diamond-cubic germanium, manganese on a lattice site, at the measured lattice, charge -2, spin 5/2, about Td symmetry, nucleus: Mn with 4 Ge at 2.45 to 2.46 Å, part of the defect and with the most spin by PBEsol on HSE06 geometries (remark: not checked against measurements) -> nuclear quadrupole coupling constant of ⁵⁵Mn 0.00 MHz
wurtzite GaN (space group P63mc), Mn on Ga's site next to O on N's site, charge +1, spin 2, about Cs symmetry, nucleus: Mn with 3 N at 1.93 to 1.94 Å and 1 O at 2.15 Å, part of the defect and with the most spin by HSE (remark: not checked against measurements) -> nuclear quadrupole coupling constant of ⁵⁵Mn 68.5 MHz, electric field gradient asymmetry parameter 0.50